First-principles data

Calculations on the 119Sn Mössbauer spectrum of Ba2Pt4SnBi3 [P-4m2] with r2SCAN+rVV10 yield a Sn isomer shift relative to CaSnO3 or SnO2 of 1.93 mm/s, a tin quadrupole splitting Δ of 0.86 mm/s, a Vzz(Sn) of -10.4 ×10²¹ V/m² and a tin electric field gradient (EFG) asymmetry parameter of 0.00.